- Σ51 (772)[1-10] symmetric tilt grain boundary in bcc Mo: r2SCAN + Landauer transport (remark: this method missed its lab check; may not be converged) area-normalized resistance 0.886 fΩ m², mean reflection coefficient for electrons 51.1 %, areal Landauer conductance 0.5771 ×10¹⁵ S/m²
- β-Si$_3$N$_4$(0001) (NH$_2$: 6.0 nm⁻², NH: 6.0 nm⁻²), band of the scissor of NH2 bonded to Si (one mode per cell) at the reacting site after the step N-HfCl3* + NH3 → N-HfCl2(NH2)* + HCl (earlier: HfCl4 binds at N-H and loses Cl as HCl), lateral cell size 1.5 nm²: r2SCAN+rVV10 (remark: not checked against measurements; the product may have lower forms) out-of-plane IR intensity per cell 23 km/mol
- Ce-for-Hf substitution at the (100)-plane 180° ferroelectric domain wall in o-phase (Pca2_1) Hf$_{0.5}$Zr$_{0.5}$O$_2$, with the tetragonal pattern reversed and the polar layers in register, cations ordered in planes that alternate along c, charge 0, defect at (0, 0, 0) of the non-polar parent's cell, one defect per 51 Å² of wall, wall moving with oxygen crossing the cation plane: r2SCAN+rVV10 (remark: not checked against measurements) domain-wall propagation barrier in the absence of the defect, at equal wall area 0.112 eV
- initially bare anatase TiO2(101), after replacing 7.8 O per nm² by 2 Cl each, 1.16 nm² cell: HSE06//r2SCAN+rVV10 (remark: a rebuilt layer, which a real surface needn't reach) E$_v$ of the slab relative to E$_{vac}$ -8.86 eV, lowest empty electronic level of the slab, measured from vacuum -5.95 eV
- an extra Mo atom in hydrogenated amorphous silicon, with 10% H, mean over cells' lowest sites: PBEsol on r2SCAN geometries (remark: not checked against measurements; a learned potential made the glass; this method may prefer other sites) ε(+/0) − E$_v$ 0.51 eV
- an extra Hg atom in amorphous Pd78Cu6Si16, relaxed from the largest voids, mean over sites: r²SCAN (remark: a learned potential made the glass) electrons lost by Hg at the lowest-barrier hop's transition state (Bader analysis) 0.11 e, atomic volume of Hg from Bader analysis, saddle point of the easiest hop 18.1 Å^3, on-site magnetic moment of mercury at the saddle point of the lowest-activation-energy hop 0.0 Bohr magnetons, shortest interatomic distance to Hg at the saddle point of the minimum-barrier jump 2.60 Å
- gaseous GeFI2⁺, cation of: fluorodiiodogermyl radical: ωB97M-V//ωB97X-D3(BJ) multiplicity of the electronic ground state 1
- N_O in amorphous In-Ga oxide (In:Ga = 3:1), O site, original bond lengths 1.82 Å (Ga), 2.23 Å (In), 2.24 Å (In): r²SCAN (remark: a learned potential made the glass; not checked against measurements, and a related check on crystals missed; the RPA puts such levels lower in energy; one site in one model) E$_c$ − ε(+/−) 0.38 eV
- La3Al (Pm-3m), r2SCAN structure: LAK + Boltzmann transport with a constant relaxation time (remark: the same calculation in r2SCAN missed its lab check on Hall coefficients for a constant mean free path; the lattice has imaginary phonons at 295 K in one or more functionals) 295 K ordinary Hall coeff. (low field, − for electrons, + for holes) -1.16 ×10⁻¹⁰ m³/C
- monoclinic HfO$_2$($\bar{1}$11) hydroxylated to 2.3 bridged and 2.3 terminal OH groups/nm², C atom (in C3H7Cl2Si; bonded to 2 H and 2 C) of the adsorbed product of the step O-H* + Si(nPr)Cl3 → O-Si(nPr)Cl2* + HCl, 0.76 nm⁻² coverage: r2SCAN+rVV10 (remark: the product may have lower forms) d_C-H 1.09 Å, C–C bond length 1.53 Å, vertical position with respect to the top non-H surface atom prior to adsorption 2.9 Å
- aqueous half-reaction [CrF3(H2O)3] + e⁻ ⇌ [CrF3(H2O)]⁻ + 2 H2O: r2SCAN-D4/SMD//B3LYP-D4 with no outer waters and a literature proton hydration energy (remark: the same calculation in ωB97M-V/SMD missed its lab check; the method's mean absolute error on like measurements is 0.26 V; a structure keeps a stray imaginary mode) standard electrode potential relative to the standard hydrogen electrode (SHE) -1.22 V
- zinc-blende SiGe (F-43m), B on Ge's site next to a vacancy of Si, an ordered alloy, net spin 0 μB at charge +1 and 1 μB at charge 0: HSE06 + one-dimensional multiphonon theory (remark: the carrier changes its orbital on the way; such values missed their lab check badly, and real capture can be far faster) hole capture cross section by direct multiphonon emission at 300 K for the defect in charge state 0 2.6e-14 cm², hole capture cross section by direct multiphonon emission at 150 K for the defect in charge state 0 5.1e-14 cm², hole capture cross section by direct multiphonon emission at 450 K for the defect in charge state 0 1.8e-14 cm², hole trapping coefficient at 300 K via direct multiphonon emission, trap charge state 0 prior to capture 4.5e-07 cm³/s, activation energy of the hole capture cross section near 300 K for charge state 0 -0.03 eV
- near-interfacial H_i defect in an a-HfO$_2$/a-Al$_2$O$_3$ stack, 0.3 Å deep in the amorphous Al$_2$O$_3$ measured from interface #2, number of bonds: 1 to O for charge +1 e, 2 to Hf for charge -1 e: r²SCAN (remark: one site in one model; not converged with the cell's size; its depth differs with its charge; the same calculation in HSE06 missed its lab check) disproportionation energy U_eff for 2 D^q → D^(q+1) + D^(q−1), q = 0 -3.52 eV
- amorphous In-Ga-Zn oxide (In:Ga:Zn = 3:1:1), In atom (bonded to 6 O at 2.08 to 2.35 Å), defect-free, quenched sample 4: HSE06 on r2SCAN geometries (remark: such values missed their lab check, which had only other elements; a learned potential made the glass; the sign means little, as η is near 1) C_Q(¹¹⁵In) 195 MHz
- reaction 2 NH2* → NH3* + NH* on N-terminated ε-TaN(10-11): optB88-vdW//rev-vdW-DF2 (remark: not checked against measurements) energy change of the surface reaction, each species adsorbed on its own 0.60 eV
- amorphous InZnO_x (In/Zn = 1/5), O atom (neighbours Zn at 1.90 Å (which has 4 O), Zn at 1.93 Å (4 O), In at 2.04 Å (4 O); 2.77 Å from the defect) at an O vacancy holding two H (charge 0; as two H on metals; the missing O was bonded to 3 In; nearest metals In at 2.0 Å, In at 2.3 Å, In at 2.8 Å, Zn at 3.5 Å and Zn at 3.6 Å): r²SCAN (remark: not checked against measurements; a learned potential made the glass; with the core hole its sign may differ) initial-state oxygen 1s core-electron binding energy minus its mean value in the film without defects -0.25 eV, initial-state O 1s core-level shift (CLS) from the same atom's binding energy in the pristine structure 0.32 eV